Calculated properties

Al<sub>2</sub>Ga<sub>2</sub>S<sub>2</sub>Se<sub>3</sub>Te (P1) by PET-OMAD-S (machine-learned potential) -> formation energy -0.67 eV/atom
(1 1 1) BCo<sub>6</sub>Ta<sub>2</sub> surface (Fm-3m), 8.5-Å-thick slab by PBEsol+DMFT -> largest lasting moment of a d shell in the paramagnet 0.289 μB, largest instantaneous moment of a d shell 1.453 μB, mass enhancement of the quasiparticles 1.589
Tl2ZrBr6 (R-3) by TASK -> electron effective mass 1.80 m_e
YPtPdIn (F-43m), (110) surface, 9.5 Å film by TM -> work function 3.63 eV
Pd3Te2 (Cmcm), (110) surface, 11.1 Å film by HSE06 -> calculated band gap 0.00 eV
AgBa<sub>3</sub>S<sub>6</sub>U (R-3c) by LDA+U -> largest spin moment on one atom 1.158 μB
AlInMg (P4/nmm) by r2SCAN+rVV10 -> volume 20.7 Å³/atom
IrSrTi (P4/nmm) by PBEsol -> formation energy -0.48 eV/atom
AlNbO<sub>6</sub>Sr<sub>2</sub> (Fm-3m), Bi<sub>Nb</sub> center, site fraction 1/4 by BEEF-vdW -> substitution energy 7.82 eV
geikielite (MgO<sub>3</sub>Ti) (R-3), Y<sub>Mg</sub> center, site fraction 1/8 by r²SCAN -> substitution energy -0.70 eV
Ge<sub>3</sub>InLa<sub>2</sub>Pd<sub>4</sub> (P-4m2) by AM05 -> density of states within about 0.4 eV of the Fermi level 0.598 states/eV per atom
Ag<sub>2</sub>CrF<sub>8</sub>Ga (Cmmm), V<sub>F</sub>[0] center (next to 1 Cr), 24-atom supercell by PBEsol (remark: doubtful) -> calculated widest gap near the Fermi level 0.421 eV
(1 1 0) CoFeGaRh surface (F-43m), 6.2-Å-thick slab by HISS (remark: doubtful: it includes the strain energy of another functional's geometry) -> surface energy 1.95 J/m2
O<sub>2</sub>Zr (P4<sub>2</sub>/nmc), Au<sub>Zr</sub> center, site fraction 1/16 by HSE06 -> lattice constant a 3.612 Å, lattice constant c 5.247 Å, mean distance from the doped site to its 4 nearest neighbours 1.990 Å, change in volume per atom 2.124 %
Co<sub>2</sub>NiPd<sub>2</sub>Si<sub>10</sub> (Immm) by r²SCAN -> volume 13.8 Å³/atom
Al<sub>6</sub>BGaN<sub>8</sub> (F-43m), V<sub>Al</sub>[0] center, 32-atom supercell by LDA (remark: doubtful) -> net spin moment of the cell 0.334 μB, largest spin moment on one atom 0.175 μB
GeN<sub>3</sub>Sc<sub>4</sub> (P6<sub>3</sub>/mmc), In<sub>Ge</sub> center, site fraction 1/6 by r²SCAN -> density of states within about 0.4 eV of the Fermi level 0.185 states/eV per atom
TiRu5Al4 (P4/mmm), neutral Ru vacancy (site 1 of 3), 40-atom cell, from the pure elements by r2SCAN+SOC (remark: doubtful: it includes the strain energy of another functional's geometry) -> formation energy 1.40 eV
HfMn<sub>4</sub>Ru<sub>4</sub>Ti<sub>4</sub>Zr<sub>3</sub> (P-43m) by PBEsol -> density 8.895 g/cm³, mean distance to the nearest neighbour 2.675 Å, lattice constant a 6.185 Å, mean distance from Zr to its 8 nearest neighbours 2.680 Å, mean distance from Hf to its 8 nearest neighbours 2.674 Å
(0 0 1) CoLa<sub>3</sub> surface (Pnma), 6.5-Å-thick slab by PBEsol -> work function 2.64 eV
Ba2HfSe4 (I4/mmm) by PBEsol -> formation energy -1.76 eV/atom
(10-11) Se<sub>3</sub>Sn<sub>2</sub> surface (R-3c), 5.8-Å-thick slab by PBEsol -> calculated smallest direct gap 0.523 eV
CoMn<sub>2</sub>O<sub>6</sub>, 2D sheet by HSE06 -> electron affinity 6.59 eV
AgCuF3 (Pnma), (100) surface, 8.3 Å film by HSE06 -> largest spin moment on one atom 0.846 μB
grattarolaite (Fe<sub>3</sub>O<sub>7</sub>P) (R3m), P<sub>Fe</sub>[0] center, 33-atom supercell by PBEsol (remark: not the ground state) -> net spin moment of the cell 38 μB, largest spin moment on one atom 3.988 μB
Ca<sub>2</sub>O<sub>6</sub>PbZr (R3) by SevenNet-l3i5 (machine-learned potential) -> formation energy -2.50 eV/atom
CaZn2AlSi (Imm2), (100) surface, 12.0 Å film by LDA -> density of states within about 0.2 eV of the Fermi level 0.366 states/eV per atom
Ti2SbTe2 (R-3m), sheet, 2 layers by r2SCAN+D3(BJ) -> density of states within about 0.2 eV of the Fermi level 0.595 states/eV per atom
(1 0 0) Ag<sub>3</sub>In surface (Pmmn), 7.1-Å-thick slab by OFR2 (remark: doubtful: it includes the strain energy of another functional's geometry) -> surface energy 0.86 J/m2
(11-20) Al<sub>4</sub>AsGaSb<sub>4</sub> surface (R3m), 8.6-Å-thick slab by HSE06 (remark: doubtful: it includes the strain energy of another functional's geometry) -> surface energy 0.58 J/m2
CuNiSbS3 (P212121), (010) surface, 7.4 Å film by LDA (remark: doubtful: it includes the strain energy of another functional's geometry) -> surface energy 0.87 J/m2
BaLaO<sub>6</sub>Ti<sub>2</sub> (P4/mmm), Hf<sub>Ba</sub> center, site fraction 1/4 by r²SCAN -> density of states within about 0.4 eV of the Fermi level 0.385 states/eV per atom